A sheet of ordered GeSe0.5Te0.5 (+1.5% biaxial strain in its plane) was studied in GGA-PBEsol, where its lowest optical-branch frequency at the BZ center (negative for an imaginary mode) equals 60.84 cm-1.
Within GGA-PBEsol, UNi5 in F-43m (+4.5% biaxial strain in the (111) plane, other dimensions held) is found to have a lowest optical-branch frequency at the BZ center (negative for an imaginary mode) of 78.07 cm-1.
BaSr2CaMg4Co4Sn8 in I4/mmm was studied in MACE-MPA-0 (machine-learned potential), where its lowest optical-branch frequency at the BZ center (negative for an imaginary mode) equals -70.18 cm-1.
Within PET-OMAD-S+D3(BJ) (machine-learned potential), C40H60N2O6 in P-1 (at 1 GPa) is found to have a lowest optical-branch frequency at the BZ center (negative for an imaginary mode) of 49.29 cm-1.
YSc2Ga2N5 in I4/mmm was studied in PET-OMat-S (machine-learned potential), where its lowest optical-branch frequency at the BZ center (negative for an imaginary mode) equals -163.5 cm-1.
InBiS2 in R-3m was studied in WC, where its lowest optical-branch frequency at the BZ center (negative for an imaginary mode) equals 36.34 cm-1.
Within SevenNet-l3i5 (machine-learned potential), Sr3Cu2Zn2As4 in P-3m1 is found to have a lowest optical-branch frequency at the BZ center (negative for an imaginary mode) of 37.93 cm-1.
Within SevenNet-l3i5 (machine-learned potential), FeAuBi4 in P2/m is found to have a lowest optical-branch frequency at the BZ center (negative for an imaginary mode) of 34.53 cm-1.
Within MACE-MPA-0 (machine-learned potential), CoCu2O3 in Cmmm (remark: not the ground state) is found to have a lowest optical-branch frequency at the BZ center (negative for an imaginary mode) of -263.9 cm-1.
Within SevenNet-l3i5 (machine-learned potential), ordered Ga0.4In0.6N in C2/m is found to have a lowest optical-branch frequency at the BZ center (negative for an imaginary mode) of -182.8 cm-1.
Within PET-MAD-S 1.6 (machine-learned potential), Sc4LiCu2Zn in R-3m is found to have a lowest optical-branch frequency at the BZ center (negative for an imaginary mode) of 86.15 cm-1.
Within GGA-PBEsol, ZnB2O4 in I4/m is found to have a lowest optical-branch frequency at the BZ center (negative for an imaginary mode) of 148.0 cm-1.